DFT results

4 Nb atoms clustered on an α-cristobalite SiO₂(101) surface having 4.9 single surface hydroxyls (one OH per Si) per nm², no chemical reaction with the support; rev-vdW-DF2 (remark: the same calculation in r2SCAN+rVV10 missed its lab check; may include a change of the surface itself; rests on an intact structure that is metastable against reacting with the surface; a lower structure may have been missed; the heaped form may be barely stable, or a saddle); energy of the heaped or upright form relative to the flat-lying form: 0.43 eV
Co_6/ZnO(101̄0) (wurtzite, bare surface), no chemical reaction with the support; HSE06+D3(BJ)//r²SCAN+rVV10 (remark: the same calculation in r2SCAN+rVV10 missed its lab check; a larger cell may hold a lower, longer shape; rests on an intact structure that is metastable against reacting with the surface; the program warned about an electronic state; the flat form isn't level); energy of the heaped or upright form relative to the flat-lying form: 0.40 eV
4-atom Nb cluster on the bare m-HfO₂(1̄11) surface, no chemical reaction with the support; HSE06+D3(BJ)//r²SCAN+rVV10 (remark: the same calculation in r2SCAN+rVV10 missed its lab check); energy of the heaped or upright form relative to the flat-lying form: 0.38 eV
a 5-atom Nb cluster on β-Si3N4(10-10) with 4.5 NH2 and 4.5 NH per nm², unreacted with the surface; r²SCAN+rVV10 (remark: this method missed its lab check; rests on an intact structure that is metastable against reacting with the surface; the flat form isn't level); energy of the heaped or upright form relative to the flat-lying form: -1.49 eV
antimony cluster (n = 2) on a bare GaAs(110) substrate, no chemical reaction with the support; HSE06+D3(BJ)//r²SCAN+rVV10 (remark: the same calculation in r2SCAN+rVV10 missed its lab check); energy of the heaped or upright form relative to the flat-lying form: 1.25 eV
Zn6 cluster on Co(0001), no chemical reaction with the support; RPBE (remark: the same calculation in r2SCAN+rVV10 missed its lab check; a larger cell may hold a lower, longer shape); energy of the heaped or upright form relative to the flat-lying form: 0.20 eV
Pd6 cluster on Rh(111), no chemical reaction with the support; GGA-PBEsol (remark: the same calculation in r2SCAN+rVV10 missed its lab check; a larger cell may hold a lower, longer shape); energy of the heaped or upright form relative to the flat-lying form: 1.16 eV
Ta_3 cluster on monolayer MoSe₂, no chemical reaction with the support; rev-vdW-DF2 (remark: the same calculation in r2SCAN+rVV10 missed its lab check; rests on an intact structure that is metastable against reacting with the surface); energy of the heaped or upright form relative to the flat-lying form: 1.00 eV
Pd_6 on clean Si(100)-p(2×2) with buckled dimers, no chemical reaction with the support; r²SCAN+rVV10 (remark: this method missed its lab check; an atom lies within the surface; a larger cell may hold a lower, longer shape; rests on an intact structure that is metastable against reacting with the surface; the flat form isn't level); energy of the heaped or upright form relative to the flat-lying form: 0.49 eV
adsorbed Zn cluster of size n = 5 on an isolated MoS₂ monolayer with a 1/16 fraction of S vacancies in its top S plane, no chemical reaction with the support; r²SCAN+rVV10 (remark: this method missed its lab check; the flat form isn't level); energy of the heaped or upright form relative to the flat-lying form: -0.61 eV
adsorbed Ti 6-mer on clean rutile-type TiO₂(110), no chemical reaction with the support; HSE06+D3(BJ)//r²SCAN+rVV10 (remark: the same calculation in r2SCAN+rVV10 missed its lab check; a larger cell may hold a lower, longer shape; rests on an intact structure that is metastable against reacting with the surface; the program warned about an electronic state; depends on the slab's thickness; the flat form isn't level); energy of the heaped or upright form relative to the flat-lying form: -0.07 eV
a 5-atom Sb cluster on Ru(0001), with a full layer of H in fcc hollows, unreacted with the surface; RPBE (remark: the same calculation in r2SCAN+rVV10 missed its lab check; a larger cell may hold a lower, longer shape); energy of the heaped or upright form relative to the flat-lying form: 1.12 eV
Mn4 cluster on Ti(0001), no chemical reaction with the support; RPBE (remark: the same calculation in r2SCAN+rVV10 missed its lab check; rests on an intact structure that is metastable against reacting with the surface; the slab's magnetism may be an artefact; its magnetic state differs between methods); energy of the heaped or upright form relative to the flat-lying form: 1.16 eV
a 5-atom Au cluster on bare RuAl(110), unreacted with the surface; RPBE (remark: the same calculation in r2SCAN+rVV10 missed its lab check); energy of the heaped or upright form relative to the flat-lying form: 0.16 eV
a 6-atom Mg cluster on bare tetragonal W2N(001), of the β-Mo2N type, unreacted with the surface; GGA-PBEsol (remark: the same calculation in r2SCAN+rVV10 missed its lab check; a larger cell may hold a lower, longer shape; the surface is metastable, as it has a lower form); energy of the heaped or upright form relative to the flat-lying form: 1.37 eV
zinc cluster (n = 6) on a bare MgO(100) substrate, no chemical reaction with the support; r²SCAN+rVV10 (remark: this method missed its lab check; a larger cell may hold a lower, longer shape; the flat form isn't level); energy of the heaped or upright form relative to the flat-lying form: 0.03 eV
Sn2 adsorbed on single-layer 1T-SnS₂, no chemical reaction with the support; rev-vdW-DF2 (remark: the same calculation in r2SCAN+rVV10 missed its lab check); energy of the heaped or upright form relative to the flat-lying form: 1.51 eV
Sb3 adsorbed on single-layer 1T-PtSe₂, no chemical reaction with the support; r²SCAN+rVV10 (remark: this method missed its lab check); energy of the heaped or upright form relative to the flat-lying form: 0.81 eV
Sn4 adsorbed on single-layer 1T-HfS₂, no chemical reaction with the support; rev-vdW-DF2 (remark: the same calculation in r2SCAN+rVV10 missed its lab check); energy of the heaped or upright form relative to the flat-lying form: 1.00 eV
a 4-atom Bi cluster on Pt(111), unreacted with the surface; GGA-PBEsol (remark: the same calculation in r2SCAN+rVV10 missed its lab check); energy of the heaped or upright form relative to the flat-lying form: 2.86 eV
Bi_3/θ-TaN(0001):NH (1 ML, on the next N sites), no chemical reaction with the support; r²SCAN+rVV10 (remark: this method missed its lab check; the program warned about an electronic state; the slab's magnetism may be an artefact; an idealized termination); energy of the heaped or upright form relative to the flat-lying form: 0.24 eV
a 5-atom Nb cluster on bare α-Al2O3(0001), unreacted with the surface; rev-vdW-DF2 (remark: the same calculation in r2SCAN+rVV10 missed its lab check; the flat form isn't level); energy of the heaped or upright form relative to the flat-lying form: -0.02 eV
aluminum cluster (n = 4) on a bare TiC(100) substrate, no chemical reaction with the support; GGA-PBEsol (remark: the same calculation in r2SCAN+rVV10 missed its lab check); energy of the heaped or upright form relative to the flat-lying form: 1.60 eV
a 2-atom Sb cluster on TiN(111), with a full layer of F in the places of the next N, unreacted with the surface; GGA-PBEsol (remark: the same calculation in r2SCAN+rVV10 missed its lab check; an idealized termination); energy of the heaped or upright form relative to the flat-lying form: -0.01 eV
Zn5 cluster on Mo(110), no chemical reaction with the support; GGA-PBEsol (remark: the same calculation in r2SCAN+rVV10 missed its lab check); energy of the heaped or upright form relative to the flat-lying form: 0.94 eV
magnesium cluster (n = 5) on a bare ZrN(100) substrate, no chemical reaction with the support; GGA-PBEsol (remark: the same calculation in r2SCAN+rVV10 missed its lab check; a larger cell may hold a lower, longer shape); energy of the heaped or upright form relative to the flat-lying form: 0.76 eV
a 5-atom Fe cluster on Ta(110), unreacted with the surface; RPBE (remark: the same calculation in r2SCAN+rVV10 missed its lab check); energy of the heaped or upright form relative to the flat-lying form: 1.03 eV
Bi_6 cluster on monolayer MoTe₂, no chemical reaction with the support; r²SCAN+rVV10 (remark: this method missed its lab check; the flat form isn't level); energy of the heaped or upright form relative to the flat-lying form: -1.71 eV
manganese cluster (n = 6) on a bare InP(110) substrate, no chemical reaction with the support; HSE06+D3(BJ)//r²SCAN+rVV10 (remark: the same calculation in r2SCAN+rVV10 missed its lab check; a larger cell may hold a lower, longer shape; rests on an intact structure that is metastable against reacting with the surface; the program warned about an electronic state; the flat form isn't level); energy of the heaped or upright form relative to the flat-lying form: 0.34 eV
Mg_4 on monolayer h-BN, no chemical reaction with the support; HSE06+D3(BJ)//r²SCAN+rVV10 (remark: the same calculation in r2SCAN+rVV10 missed its lab check; a larger cell may hold a lower, longer shape); energy of the heaped or upright form relative to the flat-lying form: -0.29 eV